RPBE gives a single Mg adatom at a close-packed step of Ta(110) (remark: the same calculation in r2SCAN+rVV10 missed its lab check on barriers) a hopping barrier on the upper terrace of 0.114 eV, a hopping barrier along the step's foot of 0.137 eV, a barrier for descending the step by a hop, from its upper edge of 0.471 eV and a Ehrlich-Schwoebel barrier by a hop (descent saddle less terrace saddle) of 0.437 eV.
LAK on r2SCAN geometries gives an O atom (bonded to 2 Ga and 1 Zn; 2.82 Å from the defect) at interstitial H (charge -1; as a hydroxyl; nearest metals Zn at 2.3 Å, Zn at 2.5 Å, Ga at 2.6 Å, Ga at 2.6 Å and Zn at 2.7 Å) in amorphous indium gallium zinc oxide with an atomic ratio of In:Ga:Zn = 1:3:6 (remark: such values missed their lab check; a learned potential made the glass; it may ionize in a larger cell; metals trap two of the electrons, and in HSE06 such forms are almost never as stable as charge +1; the sign means little, as η is near 1) a quadrupole coupling C_Q of ¹⁷O of 4.90 MHz.